Calculated properties

transition-state theory on r²SCAN+rVV10 predicts that tris(cyclopentadienyl)lanthanum adsorbed on a full inhibitor layer of aniline (bound by aniline + OH* → C6H6N* + H2O; 4.2 per nm²) on amorphous HfO₂ with 6.7×10¹⁴ OH/cm² (simulation cell cross-section 1.19 nm²) (remark: not checked against measurements; one patch of a glass that a learned potential made; with estimated vibrations) has an Arrhenius parameter Ea of molecular desorption at 250 °C of 0.84 eV, a log10 of the prefactor of molecular desorption in s⁻¹ at 250 °C of 17.6, a log10 k_des (k_des in s⁻¹) for desorption of the intact molecule at 150 °C of 7.6, a log10 k_des (k_des in s⁻¹) for desorption of the intact molecule at 250 °C of 9.5 and a log10 k_des (k_des in s⁻¹) for desorption of the intact molecule at 350 °C of 10.8. RPBE//r²SCAN+rVV10 predicts that the reaction Mo(CO)6 → Mo(CO)5* + CO* on W(110), with half a layer of O in threefold hollows (2×1) (1.13 nm² cell) (remark: r2SCAN+rVV10 missed its lab check on barriers) has a ΔETS (vs. separated reactants) of 1.59 eV. RPBE//r²SCAN+rVV10 gives the reaction Hf(OiPr)4 → Hf(OiPr)3* + OiPr* (Hf(OiPr)4 = tetraisopropoxohafnium) on clean (111) facet of Pt (simulation cell cross-section 1.67 nm²) (remark: r2SCAN+rVV10 missed its lab check on barriers; its electronic state is in doubt; the saddle may be that of another motion) a ΔE‡ (from the adsorbed state) of 0.62 eV and a ΔETS (vs. separated reactants) of 1.75 eV. rev-vdW-DF2//r²SCAN+rVV10 predicts that the reaction Ru(tmm)(CO)3 → Ru(tmm)(CO)2* + CO* (Ru(tmm)(CO)3 = tricarbonyl(trimethylenemethane)ruthenium) at a full inhibitor layer of imidazole (bound by imidazole → C3H3N2* + ½ H2; 4.4 per nm²) on clean (0001) facet of Ru (simulation cell cross-section 1.57 nm²) (remark: not checked against measurements; a spectator ligand has slipped on or left its metal; the inhibitors move aside, over an unknown barrier) has a ΔETS (vs. separated reactants) of 1.97 eV, a ΔE‡ (from the adsorbed state) of 2.55 eV and a change in transition-state energy due to the inhibitor (inhibited − uninhibited, most favorable site on each) of 5.31 eV. transition-state theory on optB88-vdW//r²SCAN+rVV10 predicts that H2O adsorbed on a full inhibitor layer of butyl(dimethylamino)dimethylsilane (bound by SiMe2(nBu)(NMe2) + H* → SiC6H15* + C2H7N; 2.1 per nm²) on amorphous SiO₂ with 4.1×10¹⁴ OH/cm² (1.45 nm² surface unit cell, gas-phase pressure of 10 Pa) (remark: r2SCAN+rVV10 missed its lab check on layers' densities and losses; one patch of a glass that a learned potential made; the slab has a lower form) has a log10 of the fractional coverage of physisorbed or chemisorbed intact molecules in equilibrium with the gas at 250 °C, not counting reactions of -8.3. transition-state theory on r²SCAN+rVV10 predicts that the reaction [C2H3O2]* + Ru(C6H6)(chd) → [C2H3O2]Ru(C6H6)* + chd (Ru(C6H6)(chd) = (benzene)(1,3-cyclohexadiene)ruthenium) at a full inhibitor layer of acetic acid (bound by AcOH → C2H3O2* + ½ H2; 5.6 per nm²) on clean TiN(100) (1.78 nm² surface unit cell, gas-phase pressure of 10 Pa) (remark: not checked against measurements; a spectator ligand has slipped on or left its metal; with estimated vibrations) has a log10 A (s⁻¹) for desorption of the gaseous product at 250 °C of 17.6 and a common logarithm of k_des in s⁻¹ for the volatile product at 250 °C of 12.7. rev-vdW-DF2//r²SCAN+rVV10 gives the reaction O-H* + Mo(C6H6)2 → O-Mo(C6H6)(C6H6·H)* on wz-CoO(0001) with 5.7 bridging OH nm⁻², as a model of the native oxide on cobalt (simulation cell cross-section 1.40 nm²) (remark: not checked against measurements; a structure isn't fully relaxed; this method nearly closes the oxide's gap) a reaction energy to the adsorbed products relative to the separated reactants (annealed surface) of -0.07 eV. r²SCAN+rVV10 predicts that Co(CO)3(NO) adsorbed on a full inhibitor layer of aniline (bound by aniline → C6H6N* + ½ H2; 5.4 per nm²), less one molecule per cell, on bare Cu(111) (1.48 nm² cell) has a d(C_mol···H_inh), shortest of 2.73 Å, a height of the precursor's Co relative to the undisturbed layer's topmost non-H atom of 3.8 Å and a q_Bader of the adsorbed molecule of -0.01 e. HSE06-D3(BJ)//r²SCAN+rVV10 predicts that RuO4 adsorbed on β-Si3N4(0001) with 6.0 Cl and 6.0 NH per nm² (1.50 nm² cell) (remark: not checked against measurements) has a ΔE_ads for the molecularly adsorbed state (negative = stable) of -0.33 eV. transition-state theory on ωB97M-V//r²SCAN+rVV10 gives tricarbonyl(trimethylenemethane)ruthenium adsorbed on Si(100)(2×1) saturated with one NH₂/H pair per dimer (all NH₂ on one side of the row) (simulation cell cross-section 1.18 nm²) (remark: not checked against measurements) a log10 k_des (k_des in s⁻¹) for desorption of the intact molecule at 150 °C of 11.9 and a log10 k_des (k_des in s⁻¹) for desorption of the intact molecule at 250 °C of 12.9. transition-state theory on optB88-vdW//r²SCAN+rVV10 gives bis(ethylcyclopentadienyl)ruthenium adsorbed on a full inhibitor layer of butylphosphonic acid (bound by BuPO3H2 + OH* → PC4H10O3* + H2O; 3.4 per nm²), less one molecule per cell, on model native oxide of Mo: a-MoO₃, 4.1 OH nm⁻² (simulation cell cross-section 1.46 nm²) (remark: not checked against measurements; may be too low, as electrons probably enter the slab's coarsely sampled conduction band; one patch of a glass that a learned potential made; the reference layer relaxed to a lower form; with estimated vibrations) an Arrhenius parameter Ea of molecular desorption at 250 °C of 1.27 eV, a log10 k_des (k_des in s⁻¹) for desorption of the intact molecule at 150 °C of 3.1, a log10 k_des (k_des in s⁻¹) for desorption of the intact molecule at 250 °C of 6.0 and a log10 k_des (k_des in s⁻¹) for desorption of the intact molecule at 350 °C of 8.0. rev-vdW-DF2//r²SCAN+rVV10 gives MoO2Cl2 adsorbed on a full inhibitor layer of butanethiol (bound by BuSH → C4H9S* + ½ H2; 5.0 per nm²), less one molecule per cell, on Mo(110)-(2×1)-O (0.5 ML, threefold hollow sites) (simulation cell cross-section 1.82 nm²) (remark: not checked against measurements; the reference layer relaxed to a lower form) a ΔE_ads for the molecularly adsorbed state (negative = stable) of -0.56 eV. ωB97M-V//r²SCAN+rVV10 gives the reaction Ge-H* + Hf(NEtMe)4 → Ge-Hf(NEtMe)3* + HNEtMe (Hf(NEtMe)4 = tetrakis(ethylmethylamido)hafnium) on Si0.5Ge0.5(100)-(2×1), with one H on each dimer atom (1.22 nm² cell) (remark: not checked against measurements; one random arrangement of the alloy) an E(adsorbed products) − E(separated reactants) of -1.22 eV, a ΔEr for non-interacting reactants going to non-interacting products of -0.50 eV and an energy cost of desorbing the volatile by-product of 0.72 eV.